Computed values

SrMg2Ti2O7 (Cm)
functional: hybrid DFT (HSE06)
cell volume per atom: 11.3 Å3/atom

VS2H (No. 160)
functional: MACE-MPA-0+D3(BJ) (machine-learned potential)
cell volume per atom: 13.9 Å3/atom

Ca2AlGeP (P-1)
functional: DFT (r2SCAN)
lattice parameter along the a axis: 4.218 angstrom
unit-cell edge length b: 6.631 angstrom
length of lattice vector c: 8.522 angstrom

Sc4RhCu2Ga (10-10) (No. 166), film 4.0 angstroms in thickness
functional: PET-OMat-S (machine-learned potential)
γ_surf: 1.36 J/m²

Sn5HgSe6 (No. 12)
functional: hybrid DFT (HSE06)
DOS near EF (about ±0.4 eV): 0.116 states/eV per atom

La2Sc, slab model of the (110) surface, thickness ≈ 10 Å, Y substituted for the outermost La
functional: DFT-PBEsol
mean nearest-neighbour distance: 3.198 angstrom
vertical distance between the top and bottom atoms: 7.237 angstrom
dNN between a substituted site and the rest of the film: 3.246 angstrom

MnIr3 (111) (No. 221), film 8.7 angstroms in thickness
functional: WC
remark: doubtful: it includes the strain energy of another functional's geometry
γ_surf: 2.66 J/m²

NaCl-type MgSe, S_Se center, substitution level 1/27
functional: PET-OMat-S (machine-learned potential)
substitutional energy: -0.30 eV

ScAgTe2 (R3m), (11-20) surface, 8.4 Å film
functional: HISS+SOC
ionization potential: 5.97 eV

La2SnI2 (No. 164), atomically thin sheet, 2 layers thick
functional: r²SCAN+D3(BJ)
theoretical Eg^dir: 0.575 eV

TaNb2Co9, slab model of the (0001) surface, roughly 12 angstroms thick, using the ordered phase's crystallographic axes, outermost cobalt atoms replaced by aluminum
functional: hybrid DFT (HSE06)
magnetic moment: 0.50 μB per atom

Mg4MnNi7 (No. 35), small pair separation
functional: MS1
remark: doubtful: it includes the strain energy of another functional's geometry
energy of the pair relative to the two isolated defects: 0.313 eV

Sr2Zn2GeSn (No. 187)
functional: DFT (r2SCAN)
lattice parameter along the a axis: 4.478 angstrom
length of lattice vector c: 9.125 angstrom
theoretical density: 5.211 g/cc
mean nearest-neighbour distance: 2.856 angstrom
shortest interatomic distance: 2.586 angstrom

HfSn2Se6 (P-3m1), neutral Se vacancy (site 1 of 3), 36-atom cell
functional: r²SCAN+D3(BJ)
remark: doubtful: the moment doesn't fit the electron count, so bands are partly filled on this k-mesh
theoretical largest spacing between adjacent energy levels near the Fermi level: 0.251 eV
theoretical highest occupied to lowest unoccupied eigenvalue gap: 0.000 eV

SrGeN2 (No. 122), neutral Vac_Sr center, 32-atom supercell
functional: hybrid DFT (HSE06)
theoretical largest spacing between adjacent energy levels near the Fermi level: 3.382 eV
theoretical highest occupied to lowest unoccupied eigenvalue gap: 0.000 eV
net spin magnetisation per cell: 1.999 μ_B
maximum site-projected spin moment: 0.130 μ_B

Cu3Au-type TiIr3, Cu_Ir center, substitution level 1/24
functional: DFT-PBEsol
DOS near EF (about ±0.4 eV): 0.699 states/eV per atom